Calculated properties

Task: estimate the PET-MAD-S 1.6 (machine-learned potential) result for Ba2SbNbTe6 (P-3m1, No. 164).
Answer: wavenumber of the lowest-lying optical phonon at the Brillouin zone centre (negative if imaginary) -74.20 cm⁻¹

Task: estimate the GFN1-xTB (tight binding) result for ordered Sn0.1Si0.9 (I-4m2, No. 119).
Answer: wavenumber of the lowest-lying optical phonon at the Brillouin zone centre (negative if imaginary) 53.93 cm⁻¹

Task: estimate the PBEsol result for Ba2SnTiO6 (P4/mmm).
Answer: wavenumber of the lowest-lying optical phonon at the Brillouin zone centre (negative if imaginary) -234.1 cm⁻¹, relative permittivity ε_r (electronic contribution, averaged over directions) 5.488, isotropically averaged refractive index n(λ → ∞) 2.343 and double refraction (n_e − n_o) -0.032

Task: estimate the SevenNet-l3i5 (machine-learned potential) result for CoPt2Ni (Pmmm, No. 47).
Answer: wavenumber of the lowest-lying optical phonon at the Brillouin zone centre (negative if imaginary) 80.09 cm⁻¹

Q: What does PET-MAD-S 1.6 (machine-learned potential) give for indium suboxide (Pn-3m, No. 224)?
A: The wavenumber of the lowest-lying optical phonon at the Brillouin zone centre (negative if imaginary) is -81.17 cm⁻¹.

Q: What does r2SCAN give for double perovskite Ba2ZnMoO6?
A: The wavenumber of the lowest-lying optical phonon at the Brillouin zone centre (negative if imaginary) is 119.7 cm⁻¹, the relative permittivity ε_r (electronic contribution, averaged over directions) is 4.923, the isotropically averaged refractive index n(λ → ∞) is 2.219 and the double refraction (n_e − n_o) is 0.000.

Q: What does r2SCAN give for Sn2GeC (P-4m2)?
A: The wavenumber of the lowest-lying optical phonon at the Brillouin zone centre (negative if imaginary) is 75.73 cm⁻¹.

Task: estimate the PET-OMat-S (machine-learned potential) result for Al4Ta3C6 (R-3m, No. 166).
Answer: wavenumber of the lowest-lying optical phonon at the Brillouin zone centre (negative if imaginary) 68.16 cm⁻¹

Q: What does PBE give for CaF2-type cobalt disilicide?
A: The wavenumber of the lowest-lying optical phonon at the Brillouin zone centre (negative if imaginary) is 324.4 cm⁻¹.

Q: What does PBE give for CaZn3O4 (Amm2)?
A: The wavenumber of the lowest-lying optical phonon at the Brillouin zone centre (negative if imaginary) is 54.39 cm⁻¹.

Q: What does PBEsol+D3(BJ) give for a free-standing 2D crystal of gallium telluride?
A: The wavenumber of the lowest-lying optical phonon at the Brillouin zone centre (negative if imaginary) is 40.77 cm⁻¹.

Task: estimate the SevenNet-l3i5 (machine-learned potential) result for Li2InSn (Fm-3m, No. 225).
Answer: wavenumber of the lowest-lying optical phonon at the Brillouin zone centre (negative if imaginary) 49.56 cm⁻¹

Q: What does SevenNet-l3i5 (machine-learned potential) give for TiNbGa2 (Pmmm, No. 47) (-0.75% biaxial strain parallel to (001))?
A: The wavenumber of the lowest-lying optical phonon at the Brillouin zone centre (negative if imaginary) is 64.78 cm⁻¹.

Task: estimate the PET-OMat-S (machine-learned potential) result for Pd2GeSi (Pmn21).
Answer: wavenumber of the lowest-lying optical phonon at the Brillouin zone centre (negative if imaginary) 82.82 cm⁻¹

Task: estimate the SevenNet-0 (machine-learned potential) result for MgTi2S2Se2 (C2/m, No. 12).
Answer: wavenumber of the lowest-lying optical phonon at the Brillouin zone centre (negative if imaginary) 69.45 cm⁻¹

Q: What does PBEsol give for GeSi2 (Imm2, No. 44)?
A: The wavenumber of the lowest-lying optical phonon at the Brillouin zone centre (negative if imaginary) is 97.24 cm⁻¹.

Q: What does MACE-MPA-0 (machine-learned potential) give for Ge2SnZrO6 (Fm-3m)?
A: The wavenumber of the lowest-lying optical phonon at the Brillouin zone centre (negative if imaginary) is -261.8 cm⁻¹.

Task: estimate the PBE result for B2 cobalt aluminide (Pm-3m, No. 221) (+0.5% biaxial strain parallel to (110)).
Answer: wavenumber of the lowest-lying optical phonon at the Brillouin zone centre (negative if imaginary) 316.7 cm⁻¹

Q: What does PET-OMat-S (machine-learned potential) give for manganese chromite (I41md, No. 109) (remark: doubtful)?
A: The wavenumber of the lowest-lying optical phonon at the Brillouin zone centre (negative if imaginary) is 186.5 cm⁻¹.

Task: estimate the LDA result for HfZr3O8 (C222) (-1.5% biaxial strain in the (100) plane).
Answer: wavenumber of the lowest-lying optical phonon at the Brillouin zone centre (negative if imaginary) 107.0 cm⁻¹, relative permittivity ε_r (electronic contribution, averaged over directions) 4.408 and isotropically averaged refractive index n(λ → ∞) 2.099

Q: What does Stillinger-Weber (force field) give for ordered CdSe0.5Te0.5 (R3m, No. 160) (+2% biaxial strain parallel to (0001))?
A: The wavenumber of the lowest-lying optical phonon at the Brillouin zone centre (negative if imaginary) is 62.15 cm⁻¹.

Task: estimate the PBEsol result for Mg2GaVP4 (I-4, No. 82) (+2% biaxial strain parallel to (100)).
Answer: wavenumber of the lowest-lying optical phonon at the Brillouin zone centre (negative if imaginary) 80.89 cm⁻¹

Task: estimate the PBEsol result for smithsonite (zinc carbonate).
Answer: wavenumber of the lowest-lying optical phonon at the Brillouin zone centre (negative if imaginary) 149.8 cm⁻¹, relative permittivity ε_r (electronic contribution, averaged over directions) 3.486, isotropically averaged refractive index n(λ → ∞) 1.867 and double refraction (n_e − n_o) -0.255
In the lab, it shows a refractive index of 1.7 and a size of the birefringence of 0.228 (smithsonite, at 589 nm).

Q: What does SevenNet-0 (machine-learned potential) give for MoPAs (Cm, No. 8)?
A: The wavenumber of the lowest-lying optical phonon at the Brillouin zone centre (negative if imaginary) is 91.63 cm⁻¹.

Task: estimate the MACE-MPA-0 (machine-learned potential) result for MgLu2Al (Fm-3m, No. 225).
Answer: wavenumber of the lowest-lying optical phonon at the Brillouin zone centre (negative if imaginary) 75.91 cm⁻¹

Q: What does PBEsol give for ordered GaP0.75Sb0.25 (Cm, No. 8)?
A: The wavenumber of the lowest-lying optical phonon at the Brillouin zone centre (negative if imaginary) is 51.83 cm⁻¹.

Task: estimate the MACE-MPA-0 (machine-learned potential) result for Be3HgO4 (Amm2, No. 38).
Answer: wavenumber of the lowest-lying optical phonon at the Brillouin zone centre (negative if imaginary) -157.1 cm⁻¹

Task: estimate the PET-MAD-S 1.6 (machine-learned potential) result for NaGa3Al (P6/mmm, No. 191).
Answer: wavenumber of the lowest-lying optical phonon at the Brillouin zone centre (negative if imaginary) 60.13 cm⁻¹

Task: estimate the PET-OMAD-S (machine-learned potential) result for ZrTaGe2 (Pmmm).
Answer: wavenumber of the lowest-lying optical phonon at the Brillouin zone centre (negative if imaginary) -35.93 cm⁻¹

Task: estimate the SevenNet-l3i5 (machine-learned potential) result for Hf2ZrSnO8 (Pm, No. 6).
Answer: wavenumber of the lowest-lying optical phonon at the Brillouin zone centre (negative if imaginary) 59.97 cm⁻¹

Q: What does MACE-MPA-0 (machine-learned potential) give for TaNb3CN3 (R3m, No. 160)?
A: The wavenumber of the lowest-lying optical phonon at the Brillouin zone centre (negative if imaginary) is 41.16 cm⁻¹.

Task: estimate the SevenNet-l3i5 (machine-learned potential) result for ordered Cd0.5Zn0.5H2 (Cmmm, No. 65).
Answer: wavenumber of the lowest-lying optical phonon at the Brillouin zone centre (negative if imaginary) 42.28 cm⁻¹